First-principles data

rev-vdW-DF2 predicts that an ordered monolayer of the phosphonic acid C12H27O3P (R-PO(OH)2 → RPO3* + H2, R = dodecyl) on pristine Ag(111) (packing density 3.47 molecules/nm², 1 per supercell) (remark: this kind of calculation missed its lab check; such tilts were far too large) has a cant angle of the chains from the surface normal of 50 deg.
rev-vdW-DF2 gives an ordered monolayer of the amine C8H19N (R-NH2 → RNH2*, R = octyl) on bare Ir(111) (5.24 molecules per nm², 1 per cell) (remark: this kind of calculation missed its lab check; such tilts were far too large) a cant angle of the chains from the surface normal of 14 deg.
rev-vdW-DF2 predicts that an ordered monolayer of the thiol C18H38S (R-SH → RS* + ½ H2, R = octadecyl) on bare WC(0001), ending in W (packing density 4.55 molecules/nm², 1 per supercell) (remark: this kind of calculation missed its lab check; such tilts were far too large) has a cant angle of the chains from the surface normal of 39 deg.